{"formula": "Si", "case": "Rh_Si, charge 0, spin 1/2, about C3v symmetry, nucleus: Si with 4 Si at 2.35 to 2.36 Å, 5.88 Å from the atom with the most spin, mean of 3 alike", "xc": "DFT-HSE06", "remark": "sensitive to the k-mesh; the isotropic part lacks core polarization", "²⁹Si A-tensor principal component of least magnitude [MHz]": -5.77, "intermediate-magnitude principal value of the ²⁹Si hyperfine tensor [MHz]": -5.89, "²⁹Si A-tensor eigenvalue of greatest magnitude [MHz]": -9.76}